DFT results

gas-phase ion-pair formation e⁻ + Cu(acac)(PH3) → Cu(acac)⁻ + PH3⁺ + e⁻, acac: acetylacetonato by r2SCAN-D4//ωB97X-D3(BJ) (remark: not checked against measurements) -> thermochemical threshold energy at 0 K 10.83 eV
gas-phase ion-pair formation e⁻ + AlH3(py) → AlH3⁻ + pyridine⁺ + e⁻, py: pyridine by B2GP-PLYP-D3(BJ)//ωB97X-D3(BJ) (remark: not checked against measurements) -> thermochemical threshold energy at 0 K 10.12 eV
gas-phase dissociative electron attachment e⁻ + n-C3F7OCH3 → C2F5 + CH3OCF2⁻ (rearranged), parent molecule: heptafluoropropyl methyl ether by PBE0-D3(BJ)//ωB97X-D3(BJ) (remark: not checked against measurements) -> thermochemical threshold energy at 0 K -0.09 eV
ionizing collision of an electron with a free CHFClI molecule producing CHClI + F⁺ + 2e by r2SCAN-D4//ωB97X-D3(BJ) -> thermochemical threshold energy at 0 K 21.93 eV
gas-phase dissociative ionization e⁻ + SiH3(OEt) → SiH3 + OEt⁺ (rearranged) + 2 e⁻ by CCSD(T)//ωB97X-D3(BJ) (remark: not checked against measurements) -> thermochemical threshold energy at 0 K 11.05 eV
gas-phase dissociative electron attachment e⁻ + Co(acac)2 → Co(acac)⁻ + acac, acac: acetylacetonato by r2SCAN-D4//ωB97X-D3(BJ) (remark: not checked against measurements) -> thermochemical threshold energy at 0 K 3.92 eV
gas-phase dissociative electron attachment e⁻ + HfCpMe3 → HfMe3⁻ + Cp by r2SCAN-D4//ωB97X-D3(BJ) (remark: not checked against measurements) -> thermochemical threshold energy at 0 K 4.13 eV
gas-phase dissociative electron attachment e⁻ + GaMe3(NMe3) → GaMe2(NMe3) + CH3⁻ by r2SCAN-D4//ωB97X-D3(BJ) (remark: not checked against measurements) -> thermochemical threshold energy at 0 K 3.20 eV
gas-phase dissociative electron attachment e⁻ + Si(iPr)Cl3 → SiCl3 + iPr⁻ by ωB97M-V//ωB97X-D3(BJ) (remark: not checked against measurements) -> thermochemical threshold energy at 0 K 4.08 eV
gas-phase ion-pair formation e⁻ + GeH3(NHtBu) → GeH2(NHtBu)⁺ + H⁻ + e⁻ by r2SCAN-D4//ωB97X-D3(BJ) (remark: not checked against measurements) -> thermochemical threshold energy at 0 K 9.02 eV
gas-phase dissociative ionization e⁻ + AlMe2(NiPr2) → AlMe2 + NiPr2⁺ (rearranged) + 2 e⁻ by PBE0-D3(BJ)//ωB97X-D3(BJ) (remark: not checked against measurements) -> thermochemical threshold energy at 0 K 8.92 eV
gas-phase dissociative electron attachment e⁻ + NbCl4(SMe) → NbCl3(SMe) + Cl⁻ by B2GP-PLYP-D3(BJ)//ωB97X-D3(BJ) (remark: not checked against measurements) -> thermochemical threshold energy at 0 K -0.45 eV